compound, symmetry, theory, formation energy [eV/atom]
Ti3Se, #63, optPBE-vdW, -0.61